formula  symmetry  case  method  lasting local moment by DMFT on the frontier bands [μB]
Ti2VO6  P4_2/mnm, #136  bands: r2scan, kelvin: 600  r²SCAN+DMFT on the frontier bands at 600 K, paramagnetic  1